r2SCAN+rVV10 predicts that orthorhombic SrAl₂Po₄ (space group Cccm) has a volume of 35.7 Å³/atom.
r²SCAN gives Pd5ZnIn2 (space group Pbam) a volume of 15.8 Å³/atom.
r2SCAN+U gives monoclinic CaTi₄O₈ (space group C2/m) a volume of 13.3 Å³/atom.
r2SCAN+U gives orthorhombic Cu₂Mn₂O₇ (space group Fdd2) a volume of 11.7 Å³/atom.
r²SCAN predicts that YAu3Al (space group P21/m) has a volume of 19.4 Å³/atom.
r²SCAN predicts that orthorhombic YAlB₄ (space group Cmmm) has a volume of 10.2 Å³/atom.
r²SCAN predicts that orthorhombic Pb₅Zr₃Ti₂O₁₅ (space group Cmm2) has a volume of 13.9 Å³/atom.
r²SCAN predicts that tetragonal Ni₉Ga₂As (space group P4/mmm) has a volume of 11.1 Å³/atom.
r2SCAN+rVV10 gives rhombohedral CsPuTe₂ (space group R3̄m) a volume of 40.9 Å³/atom.
r²SCAN gives monoclinic Y₂SCl₄ (space group C2/c) a volume of 23.4 Å³/atom.
r2SCAN+U gives orthorhombic Sr₂SmCu₂GaO₇ (space group Ima2) a volume of 13.2 Å³/atom.
r²SCAN gives Cu3Sn3S8 (space group R-3m) a volume of 19.8 Å³/atom.